- Sr2N2Cl (space group C2/c): r²SCAN length of lattice vector a 14.65 Å, b lattice parameter 4.105 Å, unit-cell edge length c 6.782 Å, density ρ 3.979 g cm⁻³, average nearest-neighbor distance 2.086 Å, conventional unit-cell parameter β 102.4 °
- Sb4Se4Br3Cl (space group Cm): rVV10 average electron effective mass 0.39 mₑ
- SrMgZn2H8 (space group Cmmm): GLLB-SC average electron effective mass 0.42 mₑ
- SrBa3S4 (space group P4/mmm): mBEEF directional harmonic mean hole mass ⟨1/m_h*⟩⁻¹ 0.699 mₑ
- Re4CoNiSn6 (space group Immm): vdW-DF-C09 DOS within ~0.4 eV of E_F 0.705 states/eV per atom
- HfZrS2Te2 (space group P-3m1), +1.5% biaxial strain in the (0001) plane, other dimensions held: r2SCAN+rVV10 lowest ω_opt(Γ) (< 0 if imaginary) 23.55 cm⁻¹
- Ti4Ta4CrMo (space group P-1): PBEsol average volume per atom 16.2 A^3/atom
- KB3S5 (space group P1), +2.4% uniaxial strain along [010], other dimensions held: PBEsol (remark: without LO-TO splitting) highest Γ-point phonon frequency 954 cm⁻¹
- In2O3 (space group C2/m), +1.5% uniaxial strain along [100]: r2SCAN+D4 strain energy per atom 0.948 meV/atom, stress along the uniaxial loading direction (positive for tension) 1.660 GPa
- Na4AgCl5 (space group R-3m): r²SCAN (remark: without LO-TO splitting) highest Γ-point phonon frequency 253 cm⁻¹
- Rb2AgAuTe2 (space group P-6m2): optB88-vdW average volume per atom 34.7 A^3/atom
- BaCaAu2P2 (space group P-3m1): r²SCAN (remark: without LO-TO splitting) highest Γ-point phonon frequency 209 cm⁻¹
- Sr2TeBrCl (space group P3m1): HSE06+D3(BJ) average volume per atom 32.3 A^3/atom
- ScIn2Al (space group P4/mmm): HSE12s DOS within ~0.2 eV of E_F 0.449 states/eV per atom, shear modulus (VRH average) 35.94 GPa, Hill-averaged Young's modulus 92.34 GPa, elastic stiffness constant C11 130.6 GPa, elastic stiffness constant C12 41.62 GPa, elastic stiffness constant C13 44.88 GPa
- SrMgPdGe2 (space group I-4m2), +3% shear strain between [100] and [001]: PET-OMat-S (machine-learned potential) strain energy per atom 2.607 meV/atom, τ 1.323 GPa
- InSeO3F (space group P21/m): r2SCAN+rVV10 directional harmonic mean hole mass ⟨1/m_h*⟩⁻¹ 1.424 mₑ
- Pb4Ir2Pt2C3N (space group Fmmm): r²SCAN DOS within ~0.4 eV of E_F 0.360 states/eV per atom
- NbWRuC3 (space group Amm2): HSE06 DOS within ~0.2 eV of E_F 0.184 states/eV per atom
- ZrWS2Te2 (space group P3m1): rev-vdW-DF2 E_form -0.73 eV atom⁻¹
- YZrC2 (space group P4/mmm), on the lattice of YZrN2: r²SCAN basal-plane ρλ 9.322 10⁻¹⁶ Ω m², ρλ product along [001] 9.398 10⁻¹⁶ Ω m²
- LaPd2Sn2 (space group C2/m): MACE-MPA-0 (machine-learned potential) (remark: without LO-TO splitting) highest Γ-point phonon frequency 180 cm⁻¹
- CaCdSn2P4 (space group I-4): r²SCAN lowest ω_opt(Γ) (< 0 if imaginary) 63.30 cm⁻¹
- BeZnPbTe3 (space group Cc): HSE06 theoretical E_gap 1.58 eV
- TiAuGa2 (space group P4/mmm): WC DOS within ~0.4 eV of E_F 0.484 states/eV per atom